crystal & space group & case & theory & remark & result \\
\hline
Y3IrPtAgIn3 & P3 & Ni substituting for Pt, 1 in 6 & HSE06 & - & density of states within about 0.4 eV of the Fermi energy 0.450 states/eV per atom \\
In2Te & Cmcm & (100) surface, 6.5 Å film & r2SCAN+SOC & - & density of states within about 0.2 eV of the Fermi energy 0.328 states/eV per atom \\
trigonal Ba$_3$ScFe$_2$O$_9$ & No. 164 & neutral Ba vacancy (site 2 of 2), pure-element reservoirs, 30-atom supercell & r²SCAN & doubtful & ΔE$_f$ 9.06 eV \\
trigonal CaCoTeO$_6$ & No. 149 & - & optB88-vdW & - & density of states within about 0.4 eV of the Fermi energy 0.443 states/eV per atom; spin polarization P close to the Fermi level -69.33 %; highest spin moment of any atom 0.662 Bohr magnetons \\
trigonal Hf$_2$ZrSeTe$_5$ & No. 156 & Bi replacing Hf (next to 6 Te), 1 of 8 replaced & optB88-vdW & doubtful: it includes the strain energy of another functional's geometry & substitutional energy 3.30 eV \\
tetragonal BaSc$_2$As$_2$(101) surface & No. 139 & t$_{film}$ = 8.3 Å & vdW-DF-cx & doubtful: it includes the strain energy of another functional's geometry & surface energy γ 1.03 J m⁻² \\
monoclinic ZrSn$_2$SSe$_5$ & No. 8 & 2D form, 2-layer & HSE12s & - & computed energy gap 1.06 eV \\
tetragonal AgCuHgSnS$_4$ & No. 82 & Bi replacing Sn, 1 of 4 replaced & PET-MAD-S 1.6 (machine-learned potential) & - & substitutional energy 1.20 eV \\
hexagonal Mo$_2$AsP & No. 187 & W replacing Mo, 1 of 18 replaced & PBEsol & - & density of states within about 0.4 eV of the Fermi energy 0.436 states/eV per atom \\
Mn6IrCo & P-6m2 & neutral Co-on-Mn antisite (site 2 of 2), 24-atom cell, from the pure elements & PBEsol & - & ΔE$_f$ 0.03 eV \\
monoclinic Au$_3$InGaSn & No. 11 & neutral Au vacancy (next to 3 Au, 3 Ga, 3 In and 1 Sn), 24-site supercell & optB86b-vdW & - & density of states within about 0.4 eV of the Fermi energy 0.361 states/eV per atom \\
tetragonal NaAgGaBO$_4$ & No. 82 & - & BLYP & - & atomic volume 11.7 Å³/atom \\
BaTiO3 & C2221 & Fe substituting for Ti (site 1 of 2), 1 in 6 & PBEsol+SOC & - & total magnetic moment per cell 2.003 Bohr magnetons; highest spin moment of any atom 1.684 Bohr magnetons; largest single-atom μ$_{orb}$ (magnitude) 0.075 Bohr magnetons \\
FeSi-type RuSi & P213 & Fe substituting for Si, 1 in 16 & vdW-DF2 & - & total magnetic moment per cell 4.001 Bohr magnetons; highest spin moment of any atom 2.909 Bohr magnetons \\
tetragonal WFePt$_2$(110) surface & No. 123 & t$_{film}$ = 3.8 Å & r²SCAN & - & mean NN distance 2.584 Å; slab thickness between the outermost nuclei 1.903 Å; smallest interatomic separation 2.530 Å \\
hexagonal CrRh$_5$(10-10) surface & No. 189 & t$_{film}$ = 12.0 Å & HSE12s & - & density of states within about 0.2 eV of the Fermi energy 0.743 states/eV per atom \\
monoclinic RhSnTe & No. 14 & - & PET-OMAD-S+D3(BJ) (machine-learned potential) & - & atomic volume 21.3 Å³/atom \\
Ta3RuSe8 & Cm & - & HSEsol & - & density of states within about 0.4 eV of the Fermi energy 0.345 states/eV per atom \\
rhombohedral Rb$_4$CdBr$_6$ & No. 167 & - & HISS+SOC & - & computed widest gap in the density of states around E$_F$ 4.927 eV; computed HOMO-LUMO energy gap ΔE$_{HL}$ 4.927 eV \\
monoclinic Sr$_6$Hg$_4$Sn$_3$Ge & No. 5 & - & PET-MAD-S 1.6 (machine-learned potential) & - & bulk modulus B$_0$ 35 GPa \\
Zr4AuGa & P4/mcc & neutral Zr vacancy, 24-atom cell & r²SCAN & - & density of states within about 0.4 eV of the Fermi energy 1.034 states/eV per atom \\
monoclinic La$_4$Ir$_4$Zn$_3$Pd & No. 10 & - & PET-OMAD-S (machine-learned potential) & - & speed of sound (shear waves, polycrystal) 1.746 km/s; Debye temperature from elastic constants 220.6 K \\
hexagonal SrIrZn$_2$(10-10) surface & No. 194 & t$_{film}$ = 3.7 Å & r²SCAN & - & surface energy γ 1.11 J m⁻² \\
Ni3Sn-type Ti$_3$In & - & Si replacing In, 1 of 6 replaced & vdW-DF & doubtful: it includes the strain energy of another functional's geometry & substitutional energy -1.17 eV \\
hexagonal TaIrAl & No. 189 & - & r²SCAN & - & density of states within about 0.2 eV of the Fermi energy 0.362 states/eV per atom \\
SiN2 & Pa-3 & (001) surface, 6.7 Å film & r²SCAN & - & EA 2.34 eV \\
monoclinic CsLiTeBr$_4$Cl$_2$ & No. 5 & - & HSE06 & - & mixing energy relative to CsLiTeCl$_6$ and CsLiTeBr$_6$ in the P312 structure -0.622 meV atom⁻¹ \\
Ca6ZnAl & I4/mmm & (100) surface, 5.3 Å film & PET-OMat-S (machine-learned potential) & - & surface energy γ 0.47 J m⁻² \\
cubic MgZrRuRh(110) surface & No. 216 & t$_{film}$ = 8.9 Å & SevenNet-0 (machine-learned potential) & - & surface energy γ 1.61 J m⁻² \\
cubic La$_6$Al$_2$O & No. 225 & neutral La-on-Al antisite, 36-site supercell & r²SCAN & - & avg. 1NN radial relaxation around the defect (+ outward, − inward) 0.062 Å; greatest distance moved by any host atom 0.158 Å \\
monoclinic Pd$_7$SnPb$_7$ & No. 6 & - & PBEsol & - & atomic volume 21.3 Å³/atom \\
cubic ScCu$_5$ & No. 216 & - & PET-MAD-S 1.6 (machine-learned potential) & - & G$_H$ 54.04 GPa; E$_{Hill}$ 140.0 GPa; elastic constant C$_{11}$ 171.7 GPa; elastic constant C$_{12}$ 85.06 GPa; elastic constant C$_{44}$ 62.65 GPa; Voigt-Reuss-Hill Poisson ratio ν$_{VRH}$ 0.295 \\